Simulation summary

Crystal  Space group  Case  Functional  Remark  Result
hafnium titanate (HfTiO₄)  P2/c  (001) surface plane, 10.2-Å-thick slab  GGA-PBE  -  surface energy 1.06 J/m2
BeZn₂SSe₂(11-20) surface  P3m1  7.6-Å-thick slab  PBEsol+D3(BJ)  -  calculated band gap 2.46 eV
PbMgSeTe  R3m  Mgᵢ⁰ center, 28-atom simulation cell, with respect to the elemental phases  DFT-LDA  doubtful: it includes the strain energy of another functional's geometry  defect formation energy 0.89 eV
bismuth oxysulfide (Bi₂O₂S)  I4/mmm  -  DFT-LDA  -  calculated smallest direct gap 1.536 eV
CsCl-type iron rhodium(110) surface  -  12.6-Å-thick slab  SevenNet-0 (machine-learned potential)  -  surface energy 1.42 J/m2
ScGa₂AlO₆  Cm  -  GGA-PBE  -  calculated band gap 3.52 eV
Mg₂TeSe  P-4m2  Br_Te center, 1 of 8 replaced  GGA-PBE  doubtful  net spin moment of the cell 0.500 μB; largest spin moment on one atom 0.014 μB
B20 ruthenium monosilicide  -  V_Ru⁰ center, silicon-rich, 32 atoms/cell  PET-OMAD-S (machine-learned potential)  -  defect formation energy -0.04 eV
Be₃Cu  C2/m  V_Be⁰ center (site 2 of 3), copper-rich, 24 atoms/cell  PET-OMat-S (machine-learned potential)  -  defect formation energy 0.64 eV
KBa₄Sb₃O  I4/mcm  Oᵢ⁰ center, calculated in a cell of 36 atoms  HSEsol  -  calculated widest gap near the Fermi level 1.706 eV; calculated gap between filled and empty levels 1.706 eV
HfWO₄(010) surface  Cmmm  3.5-Å-thick slab  r²SCAN  -  calculated band gap 0.00 eV
YScInN₃(010) surface  Imm2  7.0-Å-thick slab  GGA-PBEsol  -  electron affinity 2.77 eV